Computed values

Calculations on a rearranged form of amorphous Si3N4 with NH2 and NH, after adsorbing 5.2 HCl per nm² (1.16 nm² cell) with r2SCAN+rVV10 (remark: a rebuilt layer, which a real surface needn't reach; from a provisional projection; one patch of a glass that a learned potential made) yield a mean ICOHP per H-N bond, added H with 1 N neighbors of -8.48 eV and an average covalent bond order ICOBI between H and N for newly added H bonded to 1 N of 0.80.

With r2SCAN+rVV10, we obtain for AlN(10-10), with one OH on each top Al and one H on each top N, after adsorbing 2.2 HCl per nm² (simulation cell with a 0.93 nm² cross-section parallel to the surface) (remark: a rebuilt layer, which a real surface needn't reach; from a provisional projection; the starting surface has a lower form) a mean ICOHP per H-N bond, added H with 1 N neighbors of -9.17 eV and an average covalent bond order ICOBI between H and N for newly added H bonded to 1 N of 0.80.